Computed values

An O atom (in C6H20HfN3O3Sn; bonded to H, Sn and Hf) of the adsorbed product of the step Sn-O-H* + Hf(NMe2)4 → Sn-O-Hf(NMe2)3* + HNMe2 (earlier: SnCl4 binds at O-H and loses Cl as HCl, then H2O replaces the grafted group's Cl with OH, releasing HCl (three times)) on OH-terminated α-cristobalite SiO2(101) bearing 4.9 single Si–OH groups per square nanometer (coverage = 0.61/nm2) was studied in r²SCAN+rVV10 (remark: the product may have lower forms), where its d(O–H) equals 0.96 Å, its d(O–Sn) equals 2.09 Å, its d(O–Hf) equals 2.29 Å and its vertical position with respect to the top non-H surface atom prior to adsorption equals 2.6 Å.

An O atom (in AlClHO; bonded to H and Al; accepting an H bond from O) of the adsorbed product of the step O-AlCl2* + H2O → O-AlCl(OH)* + HCl (earlier: AlCl3 monomer binds at O-H and loses Cl as HCl) on hydroxylated α-Al2O3(0001), with 15.3 bridging OH per nm² (coverage 0.73 per nm²) was studied in r²SCAN+rVV10 (remark: the product may have lower forms), where its d(O–H) equals 0.96 Å, its d(O–Al) equals 1.78 Å, its H···A hydrogen-bond length (accepted from O) equals 2.03 Å and its vertical position with respect to the top non-H surface atom prior to adsorption equals 2.2 Å.

An O atom (bonded to H and P; donating an H bond to O; O-P 1.55 Å) of intact adsorbed BuPO3H2 on hydroxylated monoclinic HfO2(-111) surface (2.3 terminal OH/nm², 2.3 bridging OH/nm²) (coverage = 0.76/nm2) was studied in r²SCAN+rVV10 (remark: at best metastable, as a reacted form is lower), where its d(O–H) equals 1.06 Å, its H···A contact length of the donated hydrogen bond (A = O) equals 1.42 Å and its vertical position with respect to the top non-H surface atom prior to adsorption equals 1.8 Å.